Simulation summary

compound & symmetry & system & measured & functional & formation energy [eV per atom] \\
\hline
Sb2O5 & C2/c & - & formation enthalpy = -230 kcal/mol (298 K) & HSE06 & -1.2 \\
orthorhombic La$_5$RhTe$_4$ & Pccm & NM calculation & - & r2SCAN+rVV10 & -1.6 \\
Ba16InAl7TaSb7S40 & Cm & - & - & HSEsol & -1.6 \\
trigonal Ba$_2$MnPd$_2$ & P$\bar{3}$m1 & - & - & r2SCAN+rVV10 & -0.4 \\
monoclinic NbV$_3$O$_{10}$ & P2$_1$ & - & - & r2SCAN & -2.6 \\
tetragonal HfGa$_2$Al & P4/mmm & - & - & r2SCAN & -0.4 \\
trigonal LiZnBe$_3$AsTe$_3$ & P3m1 & - & - & r2SCAN & -0.5 \\
zircon ThGeO$_4$ & - & - & - & r2SCAN & -3.0 \\
monoclinic BaPbO$_2$ & P2$_1$/c & - & - & r2SCAN & -2.1 \\
antiperovskite Ca3SnO & Pm-3m & - & - & r2SCAN+rVV10 & -1.8 \\
rhombohedral CsIrTe$_2$ & R$\bar{3}$m & - & - & r2SCAN+rVV10 & -0.6 \\
orthorhombic VTe$_3$ & Cmcm & - & - & r2SCAN+rVV10 & -0.2 \\
monoclinic CaLu$_2$ZrTe$_6$ & C2/m & - & - & r2SCAN+rVV10 & -1.4 \\
Ni3Al4O9 & P-1 & - & - & r2SCAN & -2.5 \\
cubic Mn(NO$_3$)$_2$ & Pa$\bar{3}$ & - & Mn(NO3)2 (orthorhombic): formation enthalpy = -576.3 kJ/mol & r2SCAN+rVV10 & -0.7 \\
rhombohedral Pb$_5$O$_8$ & R$\bar{3}$m & - & - & HSE06 & -0.8 \\
Al7RuSi16O42(O2)3 & P1 & - & - & r2SCAN+rVV10 & -2.8 \\
NaTmZrSe4 & P2/c & - & - & r2SCAN+rVV10 & -1.8 \\
cubic Y$_3$Os$_4$Ga$_8$ & Pm$\bar{3}$m & - & - & r2SCAN & -0.3 \\
BaUPt2 & Pmmn & - & - & r2SCAN & -0.8 \\
hexagonal Hf$_3$Ti$_3$BBi$_2$ & P$\bar{6}$2m & - & - & r2SCAN & -0.4 \\
rhombohedral YCu$_3$Au$_2$ & R3m & - & - & r2SCAN & -0.4 \\
chalcopyrite CdSnP$_2$ & I$\bar{4}$2d & - & formation enthalpy = -89.8 kJ/mol & r2SCAN & -0.2 \\
trigonal TiP$_2$O$_6$F$_2$ & P$\bar{3}$m1 & - & - & r2SCAN+D4 & -2.8 \\
monoclinic Ti$_6$Al$_2$Ge$_4$C$_3$ & C2/c & - & - & r2SCAN & -0.6 \\
triclinic LiLa$_3$Mg$_2$Ag$_3$As$_6$ & P1 & - & - & r2SCAN & -1.0 \\
monoclinic Na$_5$AlO$_4$ & P2$_1$/m & - & - & r2SCAN & -2.0 \\
triclinic Cs$_3$PbLa$_4$Ta$_5$O$_{21}$ & P1 & - & - & r2SCAN & -3.1 \\
monoclinic Pt$_3$Hg$_2$Zn$_2$ & C2/m & - & - & LDA & -0.3 \\
Sr9In2As6Te3 & C2/m & - & - & r2SCAN+rVV10 & -1.4 \\
tetragonal Ta$_4$NiSi & P4/mcc & - & - & r2SCAN & -0.4 \\
orthorhombic InGaS$_2$ & Pmn2$_1$ & - & - & r2SCAN+rVV10 & -0.7 \\